First-principles data

## monoclinic Zr₂TiNi₂Pd₂As₄ (Pm, no. 6)
r2SCAN meta-GGA results
resistivity × MFP, worst axis: 157 ×10⁻¹⁶ Ω m²

## AlB2-type DyGa₂
r2SCAN meta-GGA results
resistivity × MFP, worst axis: 18.2 ×10⁻¹⁶ Ω m²

## rhombohedral Fe₄Co (R3̄m, no. 166)
r2SCAN meta-GGA results
resistivity × MFP, worst axis: 12.9 ×10⁻¹⁶ Ω m²
spin polarization of the current: 72 %

## Zr3RhIr2Ga3 (P-62m)
r2SCAN meta-GGA results
resistivity × MFP, worst axis: 30.6 ×10⁻¹⁶ Ω m²